rev-vdW-DF2 gives the band of the skeletal bend at N bonded to two C and Hf (mixed with the torsion of CH3 bonded to N; Hf-N stretch of N bonded to two C and Hf; one mode per cell) at the reacting site after the step O-Hf(C5H5)(NMe2)2* → O-HfH(C5H5)(NMe2)* + MeN=CH2 (earlier: HfCp(NMe2)3 binds at O-H and loses NMe2 as HNMe2) on α-cristobalite SiO2(101) with 4.9 single silanols per nm² (1.6 nm² cell) (remark: not checked against measurements; the product may have lower forms) an IR band intensity per simulation cell (electric field along the surface normal) of 1.3 km/mol. r2SCAN with semicore states gives a Zn atom (bonded to 5 O at 1.94 to 2.23 Å) in low-density a-InGaZnO4 model with ρ = 5.53 g·cm⁻³ (defect-free, melt-quenched sample 2) (remark: such values missed their lab check; a learned potential made the glass) a ⁶⁷Zn quadrupole coupling constant (C_Q) of 16.6 MHz. ωB97M-V//r2SCAN+rVV10 predicts that SiH3(NMe2) adsorbed on hydroxylated monoclinic HfO2(001), with 7.6 bridging OH per nm² (intact molecule, surface coverage 0.95 nm^-2) (remark: not checked against measurements; partly dissociated, with a bond stretched by over 18%) has a ΔE_ads (negative means binding) of -1.06 eV. HSE06 gives substitutional Ge neighboring a native Si interstitial in elemental silicon-I (charge -1, spin 1/2, about Cs symmetry, nucleus: Si with 4 Si at 2.36 to 2.37 Å, 2.94 Å from the atom with the most spin, mean of 2 alike) (remark: probably depends on the cell's size; sensitive to the k-mesh; the isotropic part lacks core polarization) a Fermi-contact hyperfine coupling a for silicon-29 of -94.4 MHz and an anisotropic ²⁹Si hyperfine constant b (A∥ = a + 2b) of -2.12 MHz. optB88-vdW//rev-vdW-DF2 gives the surface reaction CH3C(O)CHO(ads) + O(ads) → CH3C(O)CO(ads) + OH(ads) on Cu(111) (remark: not checked against measurements) a reaction energy E_rxn, non-interacting separate adsorbates of 0.01 eV. scalar-relativistic ωB97M-V predicts that the Cl + Rb system (two neutral atoms in free space) (lowest potential curve found, separated-atom asymptote set to zero) (remark: not checked against measurements) has an interatomic potential at 0.5 Å of 1222.8 eV, an interatomic potential at 0.6 Å of 695.5 eV, an interatomic potential at 0.7 Å of 434.6 eV, an interatomic potential at 0.8 Å of 286.6 eV, an interatomic potential at 0.9 Å of 192.9 eV and an interatomic potential at 1 Å of 129.8 eV. rev-vdW-DF2 gives CH3 adsorbed on Ru(0001) precovered with 5.9 I per nm² (1.02 nm² cell) a q_ads (Bader) of -0.26 e, a work function change upon adsorption, ΔΦ of 0.06 eV and a highest unscaled harmonic adsorbate frequency ω_max of 3041 cm⁻¹. PBEsol ΔSCF on r2SCAN+rVV10 geometries gives a C atom (in C3H9Si; bonded to 3 H and Si; one of 3 alike) of reacted SiMe3(OMe) (split into C3H9Si (on O) and CH3O (on Mo)) on O(2×1)/Mo(110) with threefold-hollow adsorption at θ_O = 0.5 (areal coverage of 0.89 per square nanometer) (remark: not checked against measurements; other products may be lower) a core-level C 1s binding-energy shift (relative to C bonded to 3 H and Si in gaseous SiMe3(OMe), after adding the adsorbate-free surface's work function) of -0.53 eV. rev-vdW-DF2 on r2SCAN+rVV10 geometries predicts that the reaction Si-N + H2S → Si-SH + H-N of one molecule with one Si-N bond in a-SiCN:H (39 at.% H, Si36N22C28H54) (for one 1.71 Å bond chosen for a low-energy transition state, attacked Si bonded to 4 N, leaving N bonded to 1 H and 2 Si at 112° and 127° to that bond) (remark: barely checked against measurements; the glass is a bond-switching model; probably about 0.2 eV too low, to judge by coupled cluster on molecules; the attacked bond doesn't fully break; a higher saddle may lie on the way; the product is barely a minimum) has a TS energy (relative to the isolated molecule and bare glass) of 0.17 eV and an activation barrier ΔE‡ referenced to the molecule's most stable precursor state at the bond of 0.55 eV. scalar-relativistic CCSD(T) predicts that an isolated pair of neutral Au and Hg atoms (lowest electronic state found, classical scattering by the repulsive part of the potential, by centre-of-mass energy) (remark: not checked against measurements) has a transport cross section at 100 eV of 6.16 Å².